We ran GGA-PBE on GeSb₂S₄ in I-4m2, No. 119 and found that its lowest q = 0 optical phonon frequency ν_opt (minus sign if imaginary) is -168.8 cm⁻¹.
We ran GGA-PBE on Ge₂ZrHfO₆ in P4/mmm, No. 123 and found that its lowest q = 0 optical phonon frequency ν_opt (minus sign if imaginary) is -260.2 cm⁻¹, its ⟨ε∞⟩ is 8.355 and its polarization-averaged long-wavelength refractive index is 2.890.
We ran GGA-PBE on AgCrTe2 in R3m (+2% biaxial strain in the (0001) plane) and found that its lowest q = 0 optical phonon frequency ν_opt (minus sign if imaginary) is 53.44 cm⁻¹.
When Ta2W3 in C2/m is calculated with PET-OMat-S (machine-learned potential), the lowest q = 0 optical phonon frequency ν_opt (minus sign if imaginary) is 116.2 cm⁻¹.
We ran GGA-PBE on Cs₂AgCrCl₆ in P-3m1, No. 164 and found that its lowest q = 0 optical phonon frequency ν_opt (minus sign if imaginary) is 37.76 cm⁻¹.
When RbYS₂ in R-3m, No. 166 ((11-20) biaxial strain, ε = -2%) is calculated with GGA-PBEsol, the lowest q = 0 optical phonon frequency ν_opt (minus sign if imaginary) is 86.11 cm⁻¹.
We ran DFT-LDA on NaLi₃S₂ in Fd-3m, No. 227 and found that its lowest q = 0 optical phonon frequency ν_opt (minus sign if imaginary) is -26.53 cm⁻¹, its ⟨ε∞⟩ is 4.156, its polarization-averaged long-wavelength refractive index is 2.039 and its ne − no is 0.000.
When Ca3HgCu2O6 in P2/m is calculated with SevenNet-0 (machine-learned potential), the lowest q = 0 optical phonon frequency ν_opt (minus sign if imaginary) is -107.1 cm⁻¹.
When Bi₃InO₄Se₂ in Amm2, No. 38 is calculated with MACE-MPA-0 (machine-learned potential), the lowest q = 0 optical phonon frequency ν_opt (minus sign if imaginary) is -73.02 cm⁻¹.
When L10 NiFe in P4/mmm, No. 123 (ε_biax = +2% in the (001) plane, all other strains zero) is calculated with SevenNet-l3i5 (machine-learned potential), the lowest q = 0 optical phonon frequency ν_opt (minus sign if imaginary) is 166.9 cm⁻¹.
We ran MACE-MPA-0 (machine-learned potential) on Pt₂Ni₂GeSi₃ in Pm, No. 6 and found that its lowest q = 0 optical phonon frequency ν_opt (minus sign if imaginary) is 72.53 cm⁻¹.
We ran GFN1-xTB (tight binding) on SiGe in P-6m2, No. 187 ((10-10) biaxial strain, ε = -0.5%) and found that its lowest q = 0 optical phonon frequency ν_opt (minus sign if imaginary) is 61.00 cm⁻¹.
We ran MACE-MPA-0 (machine-learned potential) on CdZnSiO₄ in Imma, No. 74 and found that its lowest q = 0 optical phonon frequency ν_opt (minus sign if imaginary) is 45.46 cm⁻¹.
We ran r²SCAN on hexagonal delafossite ScCuO₂ ((10-10) biaxial strain, ε = +2.4%) and found that its lowest q = 0 optical phonon frequency ν_opt (minus sign if imaginary) is 64.85 cm⁻¹.
When RuNi in P4/mmm, No. 123 (at the lattice parameters of RuIr) is calculated with SevenNet-l3i5 (machine-learned potential), the lowest q = 0 optical phonon frequency ν_opt (minus sign if imaginary) is 56.06 cm⁻¹.
When Al3PAs2 in P3m1 (+1% biaxial strain in the (0001) plane) is calculated with GGA-PBEsol, the lowest q = 0 optical phonon frequency ν_opt (minus sign if imaginary) is 65.99 cm⁻¹ and the ⟨ε∞⟩ is 9.177.